First-principles data

Cr2MnCo [F-43m] / DFT-r2SCAN / mean Bader effective charge QB of Cr: 0.26 e / mean Bader effective charge QB of Mn: 0.16 e / mean Bader effective charge QB of Co: -0.68 e
Ba12MgAg5 [Immm] / DFT-r2SCAN / mean Bader effective charge QB of Ba: 0.78 e / mean Bader effective charge QB of Mg: -1.67 e / mean Bader effective charge QB of Ag: -1.45 e
Zr2P3S [P4mm] / DFT-r2SCAN / mean Bader effective charge QB of Zr: 1.89 e / mean Bader effective charge QB of P: -0.87 e / mean Bader effective charge QB of S: -1.17 e
Sr3AuIn3Ge2 [P-62m] / DFT-r2SCAN / mean Bader effective charge QB of Sr: 1.34 e / mean Bader effective charge QB of Au: -1.31 e / mean Bader effective charge QB of In: 0.00 e / mean Bader effective charge QB of Ge: -1.37 e
AgAu4 [I4/m] / DFT-r2SCAN / mean Bader effective charge QB of Ag: 0.30 e / mean Bader effective charge QB of Au: -0.08 e
Mg14ZnBi [P-6m2] / DFT-r2SCAN / mean Bader effective charge QB of Zn: -2.58 e / mean Bader effective charge QB of Bi: -2.59 e
Ac2MgGa7 [P-4m2] / DFT-r2SCAN / mean Bader effective charge QB of Ac: 1.60 e / mean Bader effective charge QB of Mg: 1.45 e / mean Bader effective charge QB of Ga: -0.66 e
CsRb2K3F6 [C2/m] / DFT-r2SCAN / mean Bader effective charge QB of Cs: 0.88 e / mean Bader effective charge QB of Rb: 0.88 e / mean Bader effective charge QB of K: 0.88 e / mean Bader effective charge QB of F: -0.88 e
Cs3RbF [P21/c] / r2SCAN+rVV10 / mean Bader effective charge QB of Cs: 0.53 e / mean Bader effective charge QB of Rb: -0.68 e / mean Bader effective charge QB of F: -0.90 e
La3Cu3Si [C2/m] / DFT-r2SCAN / mean Bader effective charge QB of La: 1.27 e / mean Bader effective charge QB of Cu: -0.92 e / mean Bader effective charge QB of Si: -1.05 e
C5H12ClNO [P21/c] / r2SCAN+rVV10 / mean Bader effective charge QB of C: 0.17 e / mean Bader effective charge QB of H: 0.19 e / mean Bader effective charge QB of O: -1.19 e / mean Bader effective charge QB of N: -1.15 e / mean Bader effective charge QB of Cl: -0.76 e
Ca8InAl2 [Immm] / DFT-r2SCAN / mean Bader effective charge QB of Ca: 1.17 e / mean Bader effective charge QB of In: -3.11 e / mean Bader effective charge QB of Al: -3.14 e
NbAuAl [I4mm] / DFT-r2SCAN / mean Bader effective charge QB of Nb: 0.48 e / mean Bader effective charge QB of Au: -1.52 e / mean Bader effective charge QB of Al: 1.04 e
GaV2O6 [Cm] / r2SCAN+U / mean Bader effective charge QB of Ga: 2.05 e / mean Bader effective charge QB of V: 2.25 e / mean Bader effective charge QB of O: -1.09 e
CaPd4Si2 [P42/mnm] / DFT-r2SCAN / mean Bader effective charge QB of Ca: 1.42 e / mean Bader effective charge QB of Pd: -0.58 e / mean Bader effective charge QB of Si: 0.46 e
BaPdZn2Ga [Imm2] / DFT-r2SCAN / mean Bader effective charge QB of Ba: 1.26 e / mean Bader effective charge QB of Pd: -0.76 e / mean Bader effective charge QB of Zn: -0.15 e / mean Bader effective charge QB of Ga: -0.19 e
Th2Mn2Ge2C [C2/m] / DFT-r2SCAN / mean Bader effective charge QB of Th: 1.78 e / mean Bader effective charge QB of Mn: 0.49 e / mean Bader effective charge QB of Ge: -1.35 e / mean Bader effective charge QB of C: -1.85 e
Ba2SrUO6 [Fm-3m] / DFT-r2SCAN / mean Bader effective charge QB of Ba: 1.62 e / mean Bader effective charge QB of Sr: 1.58 e / mean Bader effective charge QB of U: 2.93 e / mean Bader effective charge QB of O: -1.29 e
Sc2Ni4Zn5 [Fmmm] / DFT-r2SCAN / mean Bader effective charge QB of Sc: 1.61 e / mean Bader effective charge QB of Ni: -0.64 e / mean Bader effective charge QB of Zn: -0.13 e
åkermanite-type Sr2CuSi2O7 / DFT-r2SCAN / mean Bader effective charge QB of Sr: 1.68 e / mean Bader effective charge QB of Cu: 1.22 e / mean Bader effective charge QB of Si: 3.30 e / mean Bader effective charge QB of O: -1.60 e
Zr3Ru2In [P4/mmm] / DFT-r2SCAN / mean Bader effective charge QB of Zr: 1.35 e / mean Bader effective charge QB of Ru: -1.59 e / mean Bader effective charge QB of In: -0.86 e
Li3Ir2H9 [P63/mmc] / DFT-r2SCAN / mean Bader effective charge QB of Li: 0.91 e / mean Bader effective charge QB of Ir: -0.07 e / mean Bader effective charge QB of H: -0.29 e
BaTi2O5 [C2] / DFT-r2SCAN / mean Bader effective charge QB of Ba: 1.63 e / mean Bader effective charge QB of Ti: 2.29 e / mean Bader effective charge QB of O: -1.24 e
KEu2I5 [P21/c] / r2SCAN+rVV10 / mean Bader effective charge QB of K: 0.85 e / mean Bader effective charge QB of Eu: 1.48 e / mean Bader effective charge QB of I: -0.76 e